Simulation summary

With r2SCAN+U, we obtain for orthorhombic GdTiO₃ a D_calc of 7.09 g/cm³ and a formation energy ΔE_cp relative to the most competing phases of -60 meV per atom. Calculations on MnSc2UHfN5 (Cm) with r2SCAN meta-GGA yield a D_calc of 8.69 g/cm³, a formation energy ΔE_cp relative to the most competing phases of 115 meV per atom, a cohesive energy of 6.38 eV/atom and a total DOS at the Fermi energy of 0.27 per eV per atom.